Calculated properties

[PBEsol] MgK₂O₂ in Immm (remark: without LO-TO splitting): ω_max(Γ) = 499 cm-1
[PBE] VScMg₂ in Pmmm, FM: magnetic moment per atom = 0.73 μB/atom